| formula | system | theory | remark | result |
|---|---|---|---|---|
| Ru(0001) surface with a 1/4 ML p(2×2) oxygen adlayer in hcp hollow sites | O atom (bonded to C and Si, and to Ru of the surface; one of 2 alike) of intact adsorbed Si(OEt)4, at a coverage of 0.99/nm² | r2SCAN ΔSCF on r2SCAN+rVV10 geometries | its lab check passed, but had no case like this | core-level O 1s binding energy (from the Fermi level, calibrated to one measured line) 532.43 eV |
| hydroxylated m-ZrO₂(1̄11) with 2.3 terminal OH, 2.3 bridging OH and 2.3 H₂O per nm² | surface O atom (bonded to 2 H and Zr; donating an H bond to O; level with the surface's top heavy atom; one of 3 alike) | r2SCAN ΔSCF on r2SCAN+rVV10 geometries | its lab check passed, but had no case like this | core-level O 1s binding energy (from the vacuum level, calibrated to one measured line) 537.91 eV; core-level O 1s binding-energy shift (relative to the substrate's own line) 3.41 eV; initial-state part of the O 1s shift (relative to the substrate's own line) 1.30 eV; final-state (screening) part of the O 1s shift (relative to the substrate's own line) 2.11 eV |